Simulation summary

Compound & Symmetry & Case & Functional & Remark & Result \\
\hline
ZnHfN2(11-20) surface & P3m1, No. 156 & 8.1 Å thin film & DFT (PBEsol) & - & valence band maximum below the vacuum level 4.5 eV \\
Hf2ScPt2Ag3 & Amm2 & - & DFT (PBEsol) & - & isotropic aggregate V_P 4.049 km s⁻¹; polycrystalline transverse sound velocity 2.098 km s⁻¹; Θ_D (elastic) 264.7 K \\
Sr2CaIn2As4 & C2/m, No. 12 & - & HSE06 hybrid DFT & - & energy of mixing ΔE_mix (reference states: Sr3In2As4 and Ca3In2As4, both in space group C2/m) -2.875 meV/atom \\
Ir2Co(100) surface & C2/m, No. 12 & 4.7 Å thin film & r2SCAN meta-GGA & - & work function 5.0 eV \\
Ni2CuAl2(11-20) surface & R3m, No. 160 & 5.3 Å thin film & DFT-LDA & - & work function 4.5 eV \\
VPd11 & Cmmm, No. 65 & - & r2SCAN meta-GGA & - & cell volume per atom 15 Å3/atom \\
In5GaN4Sb2 & Cm, No. 8 & arsenic-on-nitrogen substitution (site 3 of 4), x_As = 25% & r2SCAN meta-GGA & - & lattice constant a 14.83 Å; lattice parameter b 3.929 Å; c 9.410 Å; average distance from the dopant site to its 4 nearest neighbors 2.589 Å; volumetric strain based on volume per atom 11.59 % \\
TaVO5(100) surface & P4/n, No. 85 & 6.8 Å thin film & DFT (PBEsol) & - & mean nearest-neighbor separation 1.747 Å; slab thickness between the outermost nuclei 6.484 Å; shortest nearest-neighbor distance 1.575 Å \\
MgIrSn & P4/nmm, No. 129 & - & r2SCAN meta-GGA & - & density of states within about 0.4 eV of the Fermi energy 0.352 states/eV per atom; Voigt–Reuss–Hill shear modulus 39.30 GPa; VRH Young's modulus 103.8 GPa; single-crystal elastic constant C11 185.5 GPa; single-crystal elastic constant C12 54.88 GPa; single-crystal elastic constant C13 54.42 GPa \\
URhAl & P-62m, No. 189 & silver-on-rhodium substitution (next to 6 Al and 3 U), on 1 of 9 sublattice sites & MACE-MPA-0 (machine-learned potential) & - & ΔE_sub 2.3 eV \\
Y3InS & Cmcm, No. 63 & - & PET-OMat-S (machine-learned potential) & - & cell volume per atom 27 Å3/atom \\
MnFeSi & P3m1, No. 156 & neutral iron vacancy (next to 2 Mn and 6 Si), 36-atom cell, μ_i = μ_i(pure element) & r2SCAN+rVV10 & not the ground state; doubtful & ΔE_f 1.9 eV \\
Cd4P7Te & P1 & close pair & r2SCAN+rVV10 & - & pair interaction energy E_int (negative values indicate attraction) -1.593 eV \\
In3Al2AsSb4 & I-4m2, No. 119 & - & DFT (PBEsol) & - & softest optical mode frequency at q = 0 (negative if unstable) 32.22 cm-1 \\
ordered SnSe0.25Te0.75 & P2/c, No. 13 & neutral tin on the selenium site, 32-site supercell & HSE06 hybrid DFT & doubtful: the cells may differ in a second way, such as a distortion that only some of them made, so their differences needn't come from the stated change & theoretical electronic gap between occupied and empty levels 0.000 eV \\
C54 titanium digermanide(010) surface & Fddd, No. 70 & 10.7 Å thin film & DFT-LDA & - & surface energy 1.6 J m-2 \\
CdNiC2O6 & R-3, No. 148 & neutral cadmium vacancy, 40-site supercell & SOGGA & - & net spin magnetic moment per cell 5.999 μ_B; maximum local spin moment 1.517 μ_B \\
BaSn2O3(110) surface & C2/c, No. 15 & 15.0 Å thin film & DFT (PBEsol) & - & surface energy 0.4 J m-2 \\
Cd4Hg3S5Se2 & Cm & As substituting for S (site 4 of 5), 1 in 15 & HSE06 hybrid DFT & doubtful: it includes the strain energy of another functional's geometry & ΔE_sub 1.8 eV \\
LaPtSi2 & C2/c, No. 15 & germanium-on-silicon substitution (3-fold site), on 1 of 16 sublattice sites & SOGGA & doubtful: it includes the strain energy of another functional's geometry & ΔE_sub 0.1 eV \\
Cs2PtCl4 & P4/mmm & neutral Cl vacancy, 28-atom cell, from the pure elements & r2SCAN+rVV10 & - & ΔE_f 3.2 eV \\
La3Ti4O12 & Amm2 & - & HSE06 hybrid DFT & - & density of states within about 0.4 eV of the Fermi energy 0.204 states/eV per atom \\
V7Ge(100) surface & I4/mmm, No. 139 & 8.4 Å thin film & r2SCAN meta-GGA & - & density of states within about 0.2 eV of the Fermi energy 1.210 states/eV per atom \\
Hf3Cu4Si2(10-10) surface & P-62m, No. 189 & 21.6 Å thin film & HSE06 hybrid DFT & - & work function 3.4 eV \\